Simulation summary

When La4Rh3 on c-BN(110) is calculated with r2SCAN with HSE06 band edges (remark: this method failed its lab check), the n-type barrier height is 2.27 eV and the p-type barrier height is 3.51 eV.
When hexagonal C (0001) on a SiGe (110) substrate is calculated with r2SCAN+rVV10, the shortest interfacial contact distance is 3.43 Å and the interface dipole potential is -0.73 eV.
We ran r2SCAN with HSE06's opening on amorphous SiO2/largely crystalline HfO2 with a mixed oxide layer of 75% Pa and 25% In (remark: a learned potential made the glass) and found that its computed slab energy gap (Ec − Ev) is 4.053 eV.
When I4/mmm HfH2(101) on I-4 ZnIn2Se4(001) is calculated with r2SCAN+rVV10, the shortest interfacial contact distance is 2.46 Å and the interface dipole potential is -0.82 eV.